DFT results

Calculations on Ti3Ta3Mn6Ge5Si (space group Amm2, No. 38) with r2SCAN meta-GGA yield a net moment of 0.91 μB/atom.
With r2SCAN meta-GGA, we obtain for Al2IrO5 (space group C2/c, No. 15) (remark: the magnetic order is undecided) a net moment of 0.01 μB/atom.
With r2SCAN+rVV10, we obtain for Al(SCN)3 (space group P-31m) a net moment of 0.00 μB/atom.
With r2SCAN meta-GGA, we obtain for Cs15V(PO4)4Se4 (space group I-4) a net moment of 0.00 μB/atom.